Calculated properties

r2SCAN+rVV10 run on Eu2(C4O4)2(C2O4)·4H2O (P21/c) finished: Eu 5d orbital occupancy per atom = 1.1, occupied Eu 5d band center relative to the valence band maximum = -5.04 eV, Eu 4f orbital occupancy per atom = 6.3, occupied Eu 4f band center relative to the valence band maximum = -1.03 eV, H 1s orbital occupancy per atom = 0.4, occupied H 1s band center relative to the valence band maximum = -7.78 eV
r2SCAN run on PrRhIn5 (P4/mmm) finished: mean imaginary part of the interband dielectric function from 800 to 2500 nm = 28